First-principles data

Formula; System; Functional; Remark; Lower limit of log10 of the uptake rate on TiN(100) over that on SiO2 at 250 °C; Lower limit of log10 of the uptake rate on TiN(100) over that on SiO2 at 350 °C; Upper end of the estimated range of log10 of the TiN(100)-to-SiO2 uptake rate ratio at 250 °C; Upper end of the estimated range of log10 of the TiN(100)-to-SiO2 uptake rate ratio at 350 °C
bare TiN(100) surface versus an amorphous SiO2 surface with 4.1 OH per nm²; "initial uptake of tricarbonyl(trimethylenemethane)ruthenium after the inhibitor pyridine (100 Pa; a layer with a one-molecule gap in each cell wherever it stays), precursor at 10 Pa"; transition-state theory on r2SCAN+rVV10 (no better than guessing on published processes); "this method missed its lab check on sticking probabilities; first steps on ideal surfaces, not a film's selectivity; one patch of a glass that a learned potential made; the limits are for a further step that takes 1 s or no time; the reference surface relaxed to a lower form; the slab has a lower form; this approach missed its lab check on selectivity; uptake on TiN(100) may be too low"; -13.5; -13.2; -12.0; -7.6